PBE0-D3(BJ)//ωB97X-D3(BJ) run on gas-phase dissociative ionization e⁻ + Sn(OtBu)4 → Sn(OtBu)3⁺ + OtBu + 2 e⁻ (remark: not checked against measurements) finished: thermodynamic threshold energy at 0 K = 9.97 eV
r²SCAN-D4//ωB97X-D3(BJ) run on gas-phase dissociative electron attachment e⁻ + InMe2(nPr) → InMe2 + nPr⁻ (remark: not checked against measurements) finished: thermodynamic threshold energy at 0 K = 2.44 eV
CCSD(T)//ωB97X-D3(BJ) run on the gas-phase dissociative ionization e⁻ + Ga(OMe)3 → Ga(OMe)2 + OCH3⁺ (rearranged) + 2 e⁻ (remark: not checked against measurements) finished: thermodynamic threshold energy at 0 K = 11.03 eV
ωB97M-V//ωB97X-D3(BJ) run on neutral loss of NH2 on electron ionization of gaseous AlF(NH2) (products: AlF⁺ + NH2 + 2 e⁻) (remark: not checked against measurements) finished: thermodynamic threshold energy at 0 K = 11.91 eV
r²SCAN-D4//ωB97X-D3(BJ) run on the gas-phase dissociative electron attachment e⁻ + TiCpF → TiF + Cp⁻ (remark: not checked against measurements) finished: thermodynamic threshold energy at 0 K = 2.60 eV
B2GP-PLYP-D3(BJ)//ωB97X-D3(BJ) run on dissociative electron attachment to gas-phase CCl2Br2 yielding Br⁻ and CCl2Br (remark: not checked against measurements) finished: thermodynamic threshold energy at 0 K = -1.03 eV
B2GP-PLYP-D3(BJ)//ωB97X-D3(BJ) run on EI fragmentation pathway WS + e⁻ → W⁺ + S + 2e⁻ (gas phase) (remark: not checked against measurements; a ground state's spin is unsure; spin-contaminated) finished: thermodynamic threshold energy at 0 K = 12.88 eV
PBE0-D3(BJ)//ωB97X-D3(BJ) run on the gas-phase dissociative ionization e⁻ + CHF2I → CF2I⁺ + H + 2 e⁻ finished: thermodynamic threshold energy at 0 K = 12.14 eV